## BeCd2Te3 in Cmc2_1
r2SCAN meta-GGA results
density: 5.62 g/cm³
energy above competing phases: 17 meV/atom
cohesive energy: 2.64 eV/atom

## InGeTe3 in P-31m
r2SCAN+rVV10 results
density: 5.94 g/cm³
energy above competing phases: -25 meV/atom
cohesive energy: 3.11 eV/atom

## Sc4GeTe4 in C2/m
r2SCAN+rVV10 results
density: 5.30 g/cm³
energy above competing phases: 3 meV/atom
cohesive energy: 4.78 eV/atom
states at Fermi level: 0.09 per eV per atom

## PmSe in Fm-3m
r2SCAN+rVV10 results
density: 7.25 g/cm³
energy above competing phases: -78 meV/atom
states at Fermi level: 0.48 per eV per atom